When Cr$_9$C$_7$N$_2$ (#187) is calculated with DFT-r2SCAN, the modulus of rigidity (G) is 284 GPa and the E-modulus is 679 GPa. When Ga$_2$AuIr$_8$Ta$_9$Ge$_7$ (#156) is calculated with DFT-r2SCAN, the modulus of rigidity (G) is 82 GPa and the E-modulus is 217 GPa. When Ni$_2$TiMg$_3$ (#227) is calculated with DFT-r2SCAN, the modulus of rigidity (G) is 53 GPa and the E-modulus is 132 GPa. We ran DFT-r2SCAN on Ti2CuSn4 (P4/mbm) and found that its modulus of rigidity (G) is 37 GPa and its E-modulus is 94 GPa. When Be$_2$SiC$_2$ (#115) is calculated with r²SCAN+rVV10, the modulus of rigidity (G) is 232 GPa and the E-modulus is 515 GPa. We ran DFT-r2SCAN on HoYO$_4$ (#8) and found that its modulus of rigidity (G) is 52 GPa and its E-modulus is 140 GPa. When HgOs$_5$Ti$_6$ (#123) is calculated with DFT-r2SCAN, the modulus of rigidity (G) is 114 GPa and the E-modulus is 292 GPa. When Hg$_3$MgTe$_4$ (#121) is calculated with r²SCAN+rVV10, the modulus of rigidity (G) is 13 GPa and the E-modulus is 35 GPa. When In$_2$Mg$_2$SeS$_4$ (#164) is calculated with r²SCAN+rVV10, the modulus of rigidity (G) is 20 GPa and the E-modulus is 53 GPa. When W$_2$FeSrBa$_4$O$_{12}$ (#12) is calculated with r²SCAN+U, the modulus of rigidity (G) is 50 GPa and the E-modulus is 130 GPa. We ran DFT-r2SCAN on Sc2O2Te (P-3m1) and found that its modulus of rigidity (G) is 66 GPa and its E-modulus is 168 GPa. When V$_4$S$_7$ (#11) is calculated with DFT-r2SCAN, the modulus of rigidity (G) is 19 GPa and the E-modulus is 47 GPa. When InGe$_2$P (#31) is calculated with r²SCAN+rVV10, the modulus of rigidity (G) is 43 GPa and the E-modulus is 107 GPa. We ran DFT-r2SCAN on Bi2O(SeO4)2 (C2/m) and found that its modulus of rigidity (G) is 16 GPa and its E-modulus is 42 GPa. We ran DFT-r2SCAN on Sc$_2$ErLaO$_6$ (#26) and found that its modulus of rigidity (G) is 86 GPa and its E-modulus is 222 GPa. We ran DFT-r2SCAN on BeZnO$_2$ (#33) and found that its modulus of rigidity (G) is 89 GPa and its E-modulus is 229 GPa.